Computed values

manganese molybdenum bromide (MnMoBr6) (R3, no. 146) | r2SCAN+U+rVV10 | density: 4.69 g/cm³ | energy above competing phases: 35 meV/atom | states at Fermi level: 0.77 per eV per atom
lithium manganese nitride (LiMnN) (F-43m, no. 216) | PBE | density: 4.32 g/cm³ | energy above competing phases: 248 meV/atom | cohesive energy: 3.79 eV/atom
MgMo2O4 (Fd-3m) | r2SCAN+U | density: 5.49 g/cm³
NO3Cl (P21/m) | r2SCAN+D4 | density: 1.93 g/cm³ | energy above competing phases: 70 meV/atom
ZnZrTa2O8 (P2) | r2SCAN | density: 7.68 g/cm³ | energy above competing phases: 7 meV/atom | cohesive energy: 6.84 eV/atom
Y2MnRh3 (R-3m) | PBE | density: 8.40 g/cm³ | energy above competing phases: 1 meV/atom | cohesive energy: 5.56 eV/atom | states at Fermi level: 0.64 per eV per atom
MoClF2 (I41/amd) | r2SCAN+U | density: 2.98 g/cm³
silicon (Si) (P3121, no. 152) | r2SCAN | density: 2.26 g/cm³ | energy above competing phases: 103 meV/atom | cohesive energy: 4.56 eV/atom; vs measured: Si (diamond cubic, Fd-3m): density = 2329 kg/m³ (298 K); Si (phase not stated): cohesive energy = 4.68 eV per atom (sublimation enthalpy)